Computed values

According to GGA-PBEsol, the (11-20) Ti4CdAlC2 surface (space group P-6m2, #187) (thickness t = 6.1 Å) has a work function of 3.36 eV.
At the GGA-PBE level, the (100) surface of Hf3ZrN4 (space group Imm2) (6.2 Å film) shows a work function of 3.28 eV.
At the LDA level, a (110) thin film of VFe (ca. 10 Å thick, outermost vanadium exchanged for aluminum) (remark: doubtful) shows a work function of 4.82 eV.
At the GGA-PBEsol level, the (11-20) Al2NP surface (space group R-3m, #166) (thickness t = 7.8 Å) shows a work function of 4.66 eV.